First-principles data

compound, space group, case, theory, remark, result
orthorhombic Co3ErSi2, Imma, -, r²SCAN, 4f moments left out, total magnetic moment per atom 0.00 Bohr magnetons per atom
monoclinic Al6Ga5Mg2Li11O24, C2/m, -, r²SCAN, -, bulk modulus 151 GPa
monoclinic HfSm2N3, C2/c, -, r²SCAN, -, atomic volume 14.4 Å3/atom
cubic Zr3GeO8, P-43m, oxygen vacancy (V_O), "the study of a defect (r²SCAN, against HSE06's band edges)", -, "defect formation energy (DFE) with EF at the center of the band gap, under defect-favoring growth conditions 1.63 eV"
cubic Cd26CuSe26Br, F-43m, -, r²SCAN, -, bulk modulus 51 GPa
monoclinic LiSi2N3, Cc, -, r²SCAN, -, total magnetic moment per atom 0.00 Bohr magnetons per atom
orthorhombic MgCu2SiTe4, Pmn2_1, -, HSE06 with spin-orbit coupling, -, computed energy gap 1.35 eV
Zr5CSb3, P63/mcm, -, r²SCAN, -, modulus of rigidity 67 GPa; Young's modulus of elasticity 171 GPa
monoclinic As12SeS8, Cm, -, r²SCAN+rVV10, -, bulk modulus 12 GPa
NaLiBe3O4, P-1, -, r²SCAN, -, ρ 2.84 g/cm³; formation energy with respect to competing phases -21 meV per atom; E_coh 5.41 eV per atom
triclinic ZnCd2MgGe4N8, P1, -, HSE06+D3, -, "computed smallest direct band-gap energy Eg,dir 3.09 eV; computed band gap including spin-orbit coupling 3.09 eV; ρ 6.21 g/cm³; formation energy with respect to competing phases 26 meV per atom"
tetragonal Sn4TiO6, P-42_1c, -, r²SCAN, with most of the surface rearranged, area-averaged γ of the equilibrium crystal shape (ECS) 0.43 J/m2; area fraction of the dominant facet family in the Wulff shape 62 %; Wulff shape flatness 1; crystal elongation from the Wulff construction 1.49; formation energy E_f of 5 nm NPs -1.812 eV per atom
monoclinic BaSiP2, C2/c, -, r²SCAN, -, ρ 3.80 g/cm³; formation energy with respect to competing phases -16 meV per atom; E_coh 4.26 eV per atom
orthorhombic CdF2·2H2O, C222_1, -, r²SCAN+D4, -, bulk modulus 57 GPa
orthorhombic Al2GaTe3, Cmc2_1, (023)-oriented surface, r²SCAN+D4, may be polar, E_surf 0.41 J/m2
Ta2O5, C2/m, -, r²SCAN, -, area-averaged γ of the equilibrium crystal shape (ECS) 0.92 J/m2; area fraction of the dominant facet family in the Wulff shape 32 %; Wulff shape flatness 1.63; crystal elongation from the Wulff construction 1.34; equilibrium morphology sphericity 0.85; formation energy E_f of 5 nm NPs -2.953 eV per atom
tetragonal TlNi14Nb4Sb2, I4/mmm, -, r²SCAN, -, modulus of rigidity 42 GPa; Young's modulus of elasticity 110 GPa
Rh4PdCu4Zn7Ge2, P4/mmm, -, r²SCAN, -, ΔHf -0.32 eV per atom
monoclinic AlGaGeO5, P2_1/c, -, r²SCAN, -, total magnetic moment per atom 0.00 Bohr magnetons per atom
triclinic InAu4Sb4P8F47, P1, -, HSE06+D3, -, atomic volume 16.8 Å3/atom
Mg6Ti2N, P-3m1, -, r²SCAN, -, ΔHf -0.45 eV per atom
HfNbO4, P-1, -, r²SCAN, -, ρ 8.24 g/cm³; formation energy with respect to competing phases 43 meV per atom; E_coh 7.29 eV per atom; DOS(EF) 0.07 per eV per atom
monoclinic NbGa5La3O14, C2, (100)-oriented surface, r²SCAN, -, E_ads(CO) on a metal or metalloid ion -0.36 eV
AuGaTe2, Pmc21, -, HSE, -, computed energy gap 0.00 eV
hexagonal BeMoB, P6_3/mmc, (20-23)-oriented surface, LDA, -, E_surf 3.12 J/m2
orthorhombic PtSr2Ge3, Pmm2, -, r²SCAN, -, ΔHf -0.80 eV per atom
rhombohedral NbBa3NaO6, R-3c, -, "derived from HSE06, and from the study of self-trapping (r²SCAN, with the carrier's self-interaction removed)", -, computed band gap Eg less the depth of the STH state 2.72 eV
monoclinic Ti6CsC4O4, P2_1/m, -, r²SCAN, -, ρ 4.62 g/cm³; E_coh 6.64 eV per atom; DOS(EF) 0.127 per eV per atom
monoclinic IrPt5CsTe2S10, P2/m, -, "a learned potential, on slabs that it relaxed and DFT didn't", -, "area-weighted surface energy of the Wulff shape (MLIP-relaxed slabs, no DFT relaxation) 0.30 J/m2; fractional contribution of the dominant facet family to the Wulff surface area, using MLFF-relaxed rather than DFT-relaxed slabs 72 %; flatness of the equilibrium crystal shape from slabs relaxed with a machine-learning potential rather than DFT 6.01; elongation of the Wulff polyhedron based on surface slabs relaxed by a machine-learned force field instead of DFT 1.01; equilibrium morphology sphericity (slabs optimised by ML potential, not by DFT) 0.57"
Mg3Hf4TiN8, P-4m2, -, revTPSS, -, ΔHf -1.60 eV per atom
LaY3Hf2Ta2N10, Pm, (100) surface, GGA-PBEsol, -, E_surf 1.67 J/m2
tetragonal Bi4W18Nb4K3, P4/mmm, -, r²SCAN+rVV10, -, ΔHf 0.01 eV per atom